DFT results

monoclinic Ni3Ta, r2SCAN structure, axes a < b < c / r2SCAN with spin–orbit coupling + Boltzmann transport with a constant mean free path (remark: not checked against measurements) / transverse ordinary magnetoresistance Δρ/ρ_0 (three-axis mean, B × mean free path = 100 T·nm) 1.2 % / transverse ordinary magnetoresistance Δρ/ρ_0 (three-axis mean, B × mean free path = 1000 T·nm) 43 % / orbital Δρ/ρ (B ∥ I, three-axis average, Bℓ = 100 T nm) 0.47 % / orbital Δρ/ρ (B ∥ I, three-axis average, Bℓ = 1000 T nm) 14 %
Nb3Sb (Pm-3n, cubic), r2SCAN structure / PBEsol + Boltzmann transport with a constant mean free path (remark: not checked against measurements) / transverse ordinary magnetoresistance Δρ/ρ_0 (three-axis mean, B × mean free path = 100 T·nm) 4.9 % / transverse ordinary magnetoresistance Δρ/ρ_0 (three-axis mean, B × mean free path = 1000 T·nm) 96 % / orbital Δρ/ρ (B ∥ I, three-axis average, Bℓ = 100 T nm) 1.3 % / orbital Δρ/ρ (B ∥ I, three-axis average, Bℓ = 1000 T nm) 13 %
Cu3P (P-3m1, trigonal), r2SCAN structure / HSE06 + Boltzmann transport with a constant mean free path (remark: not checked against measurements; the lattice has imaginary phonons at 295 K in one or more functionals) / transverse ordinary magnetoresistance Δρ/ρ_0 (three-axis mean, B × mean free path = 100 T·nm) 1.0 % / transverse ordinary magnetoresistance Δρ/ρ_0 (three-axis mean, B × mean free path = 1000 T·nm) 34 % / orbital Δρ/ρ (B ∥ I, three-axis average, Bℓ = 100 T nm) 0.37 % / orbital Δρ/ρ (B ∥ I, three-axis average, Bℓ = 1000 T nm) 13 %
RuScGe (P-62m, hexagonal), r2SCAN structure / LAK + Boltzmann transport with a constant mean free path (remark: not checked against measurements) / transverse ordinary magnetoresistance Δρ/ρ_0 (three-axis mean, B × mean free path = 100 T·nm) 0.91 % / transverse ordinary magnetoresistance Δρ/ρ_0 (three-axis mean, B × mean free path = 1000 T·nm) 38 % / orbital Δρ/ρ (B ∥ I, three-axis average, Bℓ = 100 T nm) 0.51 % / orbital Δρ/ρ (B ∥ I, three-axis average, Bℓ = 1000 T nm) 17 %
Ti2P (P-62m, hexagonal), r2SCAN structure / PBEsol + Boltzmann transport with a constant mean free path (remark: not checked against measurements) / transverse ordinary magnetoresistance Δρ/ρ_0 (three-axis mean, B × mean free path = 100 T·nm) 1.7 % / transverse ordinary magnetoresistance Δρ/ρ_0 (three-axis mean, B × mean free path = 1000 T·nm) 54 % / orbital Δρ/ρ (B ∥ I, three-axis average, Bℓ = 100 T nm) 0.79 % / orbital Δρ/ρ (B ∥ I, three-axis average, Bℓ = 1000 T nm) 17 %
Ga2Hf (I4_1/amd, tetragonal), r2SCAN structure / PBEsol + Boltzmann transport with a constant mean free path (remark: not checked against measurements) / transverse ordinary magnetoresistance Δρ/ρ_0 (three-axis mean, B × mean free path = 100 T·nm) 3.3 % / transverse ordinary magnetoresistance Δρ/ρ_0 (three-axis mean, B × mean free path = 1000 T·nm) 61 % / orbital Δρ/ρ (B ∥ I, three-axis average, Bℓ = 100 T nm) 1.3 % / orbital Δρ/ρ (B ∥ I, three-axis average, Bℓ = 1000 T nm) 23 %
SrPd2Sb2 (P4/nmm), r2SCAN structure / r2SCAN with spin–orbit coupling + Boltzmann transport with a constant mean free path (remark: not checked against measurements) / transverse ordinary magnetoresistance Δρ/ρ_0 (three-axis mean, B × mean free path = 100 T·nm) 2.9 % / transverse ordinary magnetoresistance Δρ/ρ_0 (three-axis mean, B × mean free path = 1000 T·nm) 58 % / orbital Δρ/ρ (B ∥ I, three-axis average, Bℓ = 100 T nm) 1.1 % / orbital Δρ/ρ (B ∥ I, three-axis average, Bℓ = 1000 T nm) 13 %
C54 TiSi2, r2SCAN structure, axes a < b < c / LAK + Boltzmann transport with a constant mean free path (remark: not checked against measurements) / transverse ordinary magnetoresistance Δρ/ρ_0 (three-axis mean, B × mean free path = 100 T·nm) 0.57 % / transverse ordinary magnetoresistance Δρ/ρ_0 (three-axis mean, B × mean free path = 1000 T·nm) 24 % / orbital Δρ/ρ (B ∥ I, three-axis average, Bℓ = 100 T nm) 0.27 % / orbital Δρ/ρ (B ∥ I, three-axis average, Bℓ = 1000 T nm) 10 %
IrLuGe (Pnma, orthorhombic), r2SCAN structure, axes b < a < c / PBEsol + Boltzmann transport with a constant mean free path (remark: not checked against measurements) / transverse ordinary magnetoresistance Δρ/ρ_0 (three-axis mean, B × mean free path = 100 T·nm) 0.69 % / transverse ordinary magnetoresistance Δρ/ρ_0 (three-axis mean, B × mean free path = 1000 T·nm) 28 % / orbital Δρ/ρ (B ∥ I, three-axis average, Bℓ = 100 T nm) 0.41 % / orbital Δρ/ρ (B ∥ I, three-axis average, Bℓ = 1000 T nm) 12 %
Al4NiY (Cmcm, orthorhombic), r2SCAN structure, axes a < c < b / r2SCAN with spin–orbit coupling + Boltzmann transport with a constant mean free path (remark: not checked against measurements) / transverse ordinary magnetoresistance Δρ/ρ_0 (three-axis mean, B × mean free path = 100 T·nm) 2.3 % / transverse ordinary magnetoresistance Δρ/ρ_0 (three-axis mean, B × mean free path = 1000 T·nm) 50 % / orbital Δρ/ρ (B ∥ I, three-axis average, Bℓ = 100 T nm) 1.1 % / orbital Δρ/ρ (B ∥ I, three-axis average, Bℓ = 1000 T nm) 19 %
Bi2Pd5 (C2/m, monoclinic), r2SCAN structure, axes b < c < a / HSE06 + Boltzmann transport with a constant mean free path (remark: not checked against measurements) / transverse ordinary magnetoresistance Δρ/ρ_0 (three-axis mean, B × mean free path = 100 T·nm) 3.8 % / transverse ordinary magnetoresistance Δρ/ρ_0 (three-axis mean, B × mean free path = 1000 T·nm) 75 % / orbital Δρ/ρ (B ∥ I, three-axis average, Bℓ = 100 T nm) 2.3 % / orbital Δρ/ρ (B ∥ I, three-axis average, Bℓ = 1000 T nm) 34 %
LaRu4P12 (Im-3), r2SCAN structure / HSE06 + Boltzmann transport with a constant mean free path (remark: not checked against measurements) / transverse ordinary magnetoresistance Δρ/ρ_0 (three-axis mean, B × mean free path = 100 T·nm) 0.65 % / transverse ordinary magnetoresistance Δρ/ρ_0 (three-axis mean, B × mean free path = 1000 T·nm) 23 % / orbital Δρ/ρ (B ∥ I, three-axis average, Bℓ = 100 T nm) 0.47 % / orbital Δρ/ρ (B ∥ I, three-axis average, Bℓ = 1000 T nm) 12 %
InPt2Ca2 (C2/c, monoclinic), r2SCAN structure, axes b < c < a / PBEsol + Boltzmann transport with a constant mean free path (remark: not checked against measurements) / transverse ordinary magnetoresistance Δρ/ρ_0 (three-axis mean, B × mean free path = 100 T·nm) 3.0 % / transverse ordinary magnetoresistance Δρ/ρ_0 (three-axis mean, B × mean free path = 1000 T·nm) 57 % / orbital Δρ/ρ (B ∥ I, three-axis average, Bℓ = 100 T nm) 1.4 % / orbital Δρ/ρ (B ∥ I, three-axis average, Bℓ = 1000 T nm) 29 %
Ti2Ni2In (P42/mnm), r2SCAN structure / HSE06 + Boltzmann transport with a constant mean free path (remark: not checked against measurements) / transverse ordinary magnetoresistance Δρ/ρ_0 (three-axis mean, B × mean free path = 100 T·nm) 1.8 % / transverse ordinary magnetoresistance Δρ/ρ_0 (three-axis mean, B × mean free path = 1000 T·nm) 28 % / orbital Δρ/ρ (B ∥ I, three-axis average, Bℓ = 100 T nm) 1.2 % / orbital Δρ/ρ (B ∥ I, three-axis average, Bℓ = 1000 T nm) 16 %
Rh3W (P6_3/mmc, hexagonal), r2SCAN structure / r2SCAN + Boltzmann transport with a constant mean free path (remark: not checked against measurements) / transverse ordinary magnetoresistance Δρ/ρ_0 (three-axis mean, B × mean free path = 100 T·nm) 1.3 % / transverse ordinary magnetoresistance Δρ/ρ_0 (three-axis mean, B × mean free path = 1000 T·nm) 37 % / orbital Δρ/ρ (B ∥ I, three-axis average, Bℓ = 100 T nm) 0.39 % / orbital Δρ/ρ (B ∥ I, three-axis average, Bℓ = 1000 T nm) 7.5 %
Mo5Ge3C (P6_3/mcm, hexagonal), r2SCAN structure / HSE06 + Boltzmann transport with a constant mean free path (remark: not checked against measurements) / transverse ordinary magnetoresistance Δρ/ρ_0 (three-axis mean, B × mean free path = 100 T·nm) 1.8 % / transverse ordinary magnetoresistance Δρ/ρ_0 (three-axis mean, B × mean free path = 1000 T·nm) 62 % / orbital Δρ/ρ (B ∥ I, three-axis average, Bℓ = 100 T nm) 0.69 % / orbital Δρ/ρ (B ∥ I, three-axis average, Bℓ = 1000 T nm) 16 %
Al2BaSi2 (Cmcm, orthorhombic), r2SCAN structure, axes a < c < b / PBEsol + Boltzmann transport with a constant mean free path (remark: not checked against measurements) / transverse ordinary magnetoresistance Δρ/ρ_0 (three-axis mean, B × mean free path = 100 T·nm) 3.5 % / transverse ordinary magnetoresistance Δρ/ρ_0 (three-axis mean, B × mean free path = 1000 T·nm) 76 % / orbital Δρ/ρ (B ∥ I, three-axis average, Bℓ = 100 T nm) 1.7 % / orbital Δρ/ρ (B ∥ I, three-axis average, Bℓ = 1000 T nm) 18 %
Rh6CaAs4 (P-6m2, hexagonal), r2SCAN structure / LAK + Boltzmann transport with a constant mean free path (remark: not checked against measurements) / transverse ordinary magnetoresistance Δρ/ρ_0 (three-axis mean, B × mean free path = 100 T·nm) 1.4 % / transverse ordinary magnetoresistance Δρ/ρ_0 (three-axis mean, B × mean free path = 1000 T·nm) 44 % / orbital Δρ/ρ (B ∥ I, three-axis average, Bℓ = 100 T nm) 0.84 % / orbital Δρ/ρ (B ∥ I, three-axis average, Bℓ = 1000 T nm) 17 %
V3CP (Cmcm, orthorhombic), r2SCAN structure, axes a < c < b / HSE06 + Boltzmann transport with a constant mean free path (remark: not checked against measurements) / transverse ordinary magnetoresistance Δρ/ρ_0 (three-axis mean, B × mean free path = 100 T·nm) 1.2 % / transverse ordinary magnetoresistance Δρ/ρ_0 (three-axis mean, B × mean free path = 1000 T·nm) 32 % / orbital Δρ/ρ (B ∥ I, three-axis average, Bℓ = 100 T nm) 0.54 % / orbital Δρ/ρ (B ∥ I, three-axis average, Bℓ = 1000 T nm) 12 %
Pd7Se2 (P21/c), r2SCAN structure, axes b < a < c / HSE06 + Boltzmann transport with a constant mean free path (remark: not checked against measurements) / transverse ordinary magnetoresistance Δρ/ρ_0 (three-axis mean, B × mean free path = 100 T·nm) 3.4 % / transverse ordinary magnetoresistance Δρ/ρ_0 (three-axis mean, B × mean free path = 1000 T·nm) 71 % / orbital Δρ/ρ (B ∥ I, three-axis average, Bℓ = 100 T nm) 2.2 % / orbital Δρ/ρ (B ∥ I, three-axis average, Bℓ = 1000 T nm) 38 %
WC-type MoC, r2SCAN structure / r2SCAN with spin–orbit coupling + Boltzmann transport with a constant mean free path (remark: not checked against measurements) / transverse ordinary magnetoresistance Δρ/ρ_0 (three-axis mean, B × mean free path = 100 T·nm) 0.40 % / transverse ordinary magnetoresistance Δρ/ρ_0 (three-axis mean, B × mean free path = 1000 T·nm) 25 % / orbital Δρ/ρ (B ∥ I, three-axis average, Bℓ = 100 T nm) 0.025 % / orbital Δρ/ρ (B ∥ I, three-axis average, Bℓ = 1000 T nm) 0.77 %
TlMgY (P-62m, hexagonal), r2SCAN structure / LAK + Boltzmann transport with a constant mean free path (remark: not checked against measurements) / transverse ordinary magnetoresistance Δρ/ρ_0 (three-axis mean, B × mean free path = 100 T·nm) 2.1 % / transverse ordinary magnetoresistance Δρ/ρ_0 (three-axis mean, B × mean free path = 1000 T·nm) 110 % / orbital Δρ/ρ (B ∥ I, three-axis average, Bℓ = 100 T nm) 0.58 % / orbital Δρ/ρ (B ∥ I, three-axis average, Bℓ = 1000 T nm) 12 %
L12 YPt3 (Pm-3m), r2SCAN structure / HSE06 + Boltzmann transport with a constant mean free path (remark: not checked against measurements) / transverse ordinary magnetoresistance Δρ/ρ_0 (three-axis mean, B × mean free path = 100 T·nm) 0.99 % / transverse ordinary magnetoresistance Δρ/ρ_0 (three-axis mean, B × mean free path = 1000 T·nm) 24 % / orbital Δρ/ρ (B ∥ I, three-axis average, Bℓ = 100 T nm) 0.52 % / orbital Δρ/ρ (B ∥ I, three-axis average, Bℓ = 1000 T nm) 19 %
Sn7La3 (Cmmm, orthorhombic), r2SCAN structure, axes a < c < b / r2SCAN + Boltzmann transport with a constant mean free path (remark: not checked against measurements) / transverse ordinary magnetoresistance Δρ/ρ_0 (three-axis mean, B × mean free path = 100 T·nm) 7.4 % / transverse ordinary magnetoresistance Δρ/ρ_0 (three-axis mean, B × mean free path = 1000 T·nm) 130 % / orbital Δρ/ρ (B ∥ I, three-axis average, Bℓ = 100 T nm) 3.6 % / orbital Δρ/ρ (B ∥ I, three-axis average, Bℓ = 1000 T nm) 42 %
IrCa5 (Pnma, orthorhombic), r2SCAN structure, axes c < a < b / LAK + Boltzmann transport with a constant mean free path (remark: not checked against measurements) / transverse ordinary magnetoresistance Δρ/ρ_0 (three-axis mean, B × mean free path = 100 T·nm) 7.0 % / transverse ordinary magnetoresistance Δρ/ρ_0 (three-axis mean, B × mean free path = 1000 T·nm) 110 % / orbital Δρ/ρ (B ∥ I, three-axis average, Bℓ = 100 T nm) 4.5 % / orbital Δρ/ρ (B ∥ I, three-axis average, Bℓ = 1000 T nm) 49 %
A15 Nb3Te, r2SCAN structure / LAK + Boltzmann transport with a constant mean free path (remark: not checked against measurements) / transverse ordinary magnetoresistance Δρ/ρ_0 (three-axis mean, B × mean free path = 100 T·nm) 1.6 % / transverse ordinary magnetoresistance Δρ/ρ_0 (three-axis mean, B × mean free path = 1000 T·nm) 33 % / orbital Δρ/ρ (B ∥ I, three-axis average, Bℓ = 100 T nm) 0.30 % / orbital Δρ/ρ (B ∥ I, three-axis average, Bℓ = 1000 T nm) 4.3 %
Cu6BaAs2 (P4/mmm, tetragonal), r2SCAN structure / HSE06 + Boltzmann transport with a constant mean free path (remark: not checked against measurements) / transverse ordinary magnetoresistance Δρ/ρ_0 (three-axis mean, B × mean free path = 100 T·nm) 0.56 % / transverse ordinary magnetoresistance Δρ/ρ_0 (three-axis mean, B × mean free path = 1000 T·nm) 23 % / orbital Δρ/ρ (B ∥ I, three-axis average, Bℓ = 100 T nm) 0.095 % / orbital Δρ/ρ (B ∥ I, three-axis average, Bℓ = 1000 T nm) 2.4 %
AlPd2Y (P6_3/mmc, hexagonal), r2SCAN structure / r2SCAN + Boltzmann transport with a constant mean free path (remark: not checked against measurements) / transverse ordinary magnetoresistance Δρ/ρ_0 (three-axis mean, B × mean free path = 100 T·nm) 2.3 % / transverse ordinary magnetoresistance Δρ/ρ_0 (three-axis mean, B × mean free path = 1000 T·nm) 44 % / orbital Δρ/ρ (B ∥ I, three-axis average, Bℓ = 100 T nm) 1.2 % / orbital Δρ/ρ (B ∥ I, three-axis average, Bℓ = 1000 T nm) 17 %
GaRhLi2 (F-43m, cubic), r2SCAN structure / HSE06 + Boltzmann transport with a constant mean free path (remark: not checked against measurements) / transverse ordinary magnetoresistance Δρ/ρ_0 (three-axis mean, B × mean free path = 100 T·nm) 0.63 % / transverse ordinary magnetoresistance Δρ/ρ_0 (three-axis mean, B × mean free path = 1000 T·nm) 21 % / orbital Δρ/ρ (B ∥ I, three-axis average, Bℓ = 100 T nm) 0.21 % / orbital Δρ/ρ (B ∥ I, three-axis average, Bℓ = 1000 T nm) 5.4 %
ZnCu2GeTe4 (I-42m, tetragonal), r2SCAN structure / r2SCAN + Boltzmann transport with a constant mean free path (remark: not checked against measurements; without dispersion, so weakly bound layers or chains may lie too far apart; its Fermi surface is small, so slight doping could change this greatly; it has a gap, or nearly one, in some functional, so may be no metal) / transverse ordinary magnetoresistance Δρ/ρ_0 (three-axis mean, B × mean free path = 100 T·nm) 7.4 % / transverse ordinary magnetoresistance Δρ/ρ_0 (three-axis mean, B × mean free path = 1000 T·nm) 290 % / orbital Δρ/ρ (B ∥ I, three-axis average, Bℓ = 100 T nm) 2.9 % / orbital Δρ/ρ (B ∥ I, three-axis average, Bℓ = 1000 T nm) 19 %
Ca5Au3 (I4/mcm), r2SCAN structure / r2SCAN with spin–orbit coupling + Boltzmann transport with a constant mean free path (remark: not checked against measurements) / transverse ordinary magnetoresistance Δρ/ρ_0 (three-axis mean, B × mean free path = 100 T·nm) 4.3 % / transverse ordinary magnetoresistance Δρ/ρ_0 (three-axis mean, B × mean free path = 1000 T·nm) 94 % / orbital Δρ/ρ (B ∥ I, three-axis average, Bℓ = 100 T nm) 2.0 % / orbital Δρ/ρ (B ∥ I, three-axis average, Bℓ = 1000 T nm) 30 %
OsSi (Pm-3m), r2SCAN structure / LAK + Boltzmann transport with a constant mean free path (remark: not checked against measurements) / transverse ordinary magnetoresistance Δρ/ρ_0 (three-axis mean, B × mean free path = 100 T·nm) 2.3 % / transverse ordinary magnetoresistance Δρ/ρ_0 (three-axis mean, B × mean free path = 1000 T·nm) 48 % / orbital Δρ/ρ (B ∥ I, three-axis average, Bℓ = 100 T nm) 1.2 % / orbital Δρ/ρ (B ∥ I, three-axis average, Bℓ = 1000 T nm) 18 %